Calculated properties

compound & symmetry & case & functional & remark & result & measured \\
\hline
AgCu3Cl2Br2 & Pm & Te substituting for Br (next to 4 Cu), 25% Te & GGA-PBEsol & - & lattice constant a 6.644 angstrom; cell length b 3.867 angstrom; length of lattice vector c 6.847 angstrom; change in cell volume per atom 1.305 % & - \\
NbWSe2Te2 & P-6m2 & - & rev-vdW-DF2 & - & G_H 29.80 GPa; E_Hill 72.86 GPa; single-crystal elastic constant C11 136.5 GPa; single-crystal elastic constant C12 32.92 GPa; single-crystal elastic constant C13 15.26 GPa; single-crystal elastic constant C33 48.44 GPa & - \\
HfSi4C5 & I-4 & B substituting for C (next to 4 Si), 1 in 20 & GGA-PBEsol & - & substitution energy E_sub 1.77 eV & - \\
bcc lithium & - & neutral C at an interstitial site (C_i), 54-atom supercell & GGA-PBEsol & - & greatest distance moved by any host atom 0.796 angstrom & - \\
trigonal ordered InAs0.5Sb0.5 & P3m1, No. 156 & neutral Sb-on-In antisite defect (Sb_In) (next to 1 As and 3 Sb), 36-atom supercell & HSE03 & - & total spin moment per cell 0.004 Bohr magnetons; largest atomic spin magnetic moment 0.002 Bohr magnetons & - \\
Hf3ZrSe8 & - & sheet & GGA-PBEsol & - & VBM depth below vacuum 5.48 eV & - \\
monoclinic Ge1 N4 Si2 & Cc, No. 9 & - & GGA-PBEsol & - & mean atomic volume 10.1 Å³/atom & - \\
tetragonal Nb1 O6 Ru1 Sr2 & I4/m, No. 87 & neutral O vacancy (V_O) (4-fold site), pure-element reservoirs, 30-atom supercell & r2SCAN meta-GGA & doubtful: it includes the strain energy of another functional's geometry & formation enthalpy 4.90 eV & - \\
PdNi & R-3m & - & MACE-MPA-0 (machine-learned potential) & - & mean atomic volume 13.3 Å³/atom & - \\
triclinic Cd2 Mg1 Se2 Te2 Zn1 & P1, No. 1 & - & MACE-MPA-0 (machine-learned potential) & - & bulk modulus K 40 GPa & - \\
monoclinic Al1 As2 Ga3 P2 & Cm, No. 8 & (010) face, film thickness 7.9 Å & HSE06@PBE & - & E_vac − E_CBM 3.87 eV & - \\
tetragonal Pb1 Se5 Sn4 & I4/mmm, No. 139 & (110) face, film thickness 9.0 Å & DFT-LDA & - & VBM depth below vacuum 4.25 eV & - \\
rhombohedral Ge1 Mg2 O6 Si1 & R3, No. 146 & neutral Ge-on-Si antisite defect (Ge_Si), pure-element reservoirs, 40-atom supercell & optB88-vdW & doubtful: it includes the strain energy of another functional's geometry & formation enthalpy 3.29 eV & - \\
TiAl & P-6m2 & neutral Ti vacancy, 36-atom cell, Al-rich & GGA-PBEsol & - & formation enthalpy 1.86 eV & - \\
orthorhombic Ca1 Cd1 I2 Mg2 N2 & Cmm2, No. 35 & - & GGA-PBEsol & - & electron effective mass 0.45 m0 & - \\
rock-salt HgTe & Fm-3m & - & DFT-LDA & - & mean density of states in a window of roughly ±0.4 eV centred on E_F 0.512 states/eV per atom & - \\
orthorhombic Pd1 Si2 Ti1 & Pmc2_1, No. 26 & - & PET-OMAD-S (machine-learned potential) & - & mean atomic volume 14.5 Å³/atom & - \\
wurtzite InN & P63mc & - & r2SCAN meta-GGA & - & theoretical energy gap between occupied and unoccupied states 0.075 eV; theoretical largest eigenvalue gap in the neighborhood of the Fermi level 0.220 eV & band gap = 0.7 eV (approximate) \\
orthorhombic Fe2 Ni1 & Immm, No. 71 & - & GGA-PBE & - & magnetic moment per atom 1.96 μB per atom & - \\
FeCoO2 & P4/mmm & (110) surface, 6.3 Å film & MACE-MPA-0 (machine-learned potential) & not the ground state & surface energy γ 0.87 J/m² & - \\
trigonal Ge1 Si1 Sn1 & P3m1, No. 156 & As incorporated on the Ge sublattice (As_Ge) (next to 1 Ge and 3 Sn), on 1 of 8 sublattice sites & PBE+D3(BJ) & doubtful & mean density of states in a window of roughly ±0.4 eV centred on E_F 0.147 states/eV per atom & - \\
Ag (silver) & - & (0001)-oriented slab, around 14 angstroms thick, outermost silver swapped out for indium & GGA-PBE & - & E_vac − E_F 3.78 eV & - \\
1T-platinum ditelluride & - & - & r2SCAN+D3(BJ)-ATM+SOC & - & mean density of states in a window of roughly ±0.4 eV centred on E_F 0.390 states/eV per atom & - \\
monoclinic Pd1 Se6 Ta2 & C2/m, No. 12 & two-dimensional crystal, layer number N = 1 & rev-vdW-DF2 & - & E_vac − E_F 5.28 eV & - \\
monoclinic Al2 Ga1 N3 & Cm, No. 8 & neutral N vacancy (V_N) (site 5 of 6), 36-atom supercell & GGA-PBE & - & average outward relaxation of the first-neighbor shell around the defect -0.068 angstrom; greatest distance moved by any host atom 0.105 angstrom & - \\
rock-salt nickel oxide & - & (001) face, film thickness 12.6 Å & GGA-PBE & not the ground state; doubtful: the run may have ended in a false, metastable or unconverged electronic or spin state & surface energy γ 0.67 J/m² & - \\
L12 FeNi3 & - & - & rev-vdW-DF2 & - & mean density of states in a window of roughly ±0.4 eV centred on E_F 0.893 states/eV per atom; spin polarization around the Fermi energy -58.17 %; largest atomic spin magnetic moment 2.824 Bohr magnetons & ordered moment = 3 μB (for Fe, ordered alloy, approximate value, neutron scattering) \\
tetragonal Ru2 Ti1 & I4_1/amd, No. 141 & (001) face, film thickness 5.9 Å & GGA-PBEsol & - & mean density of states in a window of roughly ±0.2 eV centred on E_F 1.367 states/eV per atom & - \\
Sr2LaRuO6 & R-3 & neutral La-on-Sr antisite, 30-atom cell, from the pure elements & GGA-PBE & not the ground state; doubtful: it includes the strain energy of another functional's geometry & formation enthalpy -1.54 eV & - \\
delta-titanium hydride & - & vanadium incorporated on the Ti sublattice, on 1 of 8 sublattice sites & GGA-PBEsol & doubtful: the average over energy may be far from the value at the Fermi level itself, and can even change the other way & mean density of states in a window of roughly ±0.4 eV centred on E_F 0.495 states/eV per atom & - \\
ZnSe (zinc selenide) & - & (110) face, film thickness 4.0 Å & GGA-PBEsol & - & avg. NN distance r_NN 2.365 angstrom; film thickness t from the outermost nuclear positions 2.384 angstrom; closest atom–atom distance 2.365 angstrom & - \\
TiMoSi4 & F222 & - & GGA-PBE & - & lattice constant a 4.690 angstrom; cell length b 8.279 angstrom; length of lattice vector c 8.566 angstrom; ρ_calc 5.116 g/cm3; avg. NN distance r_NN 2.518 angstrom; average bond length from Mo to its 10 closest atoms 2.668 angstrom & - \\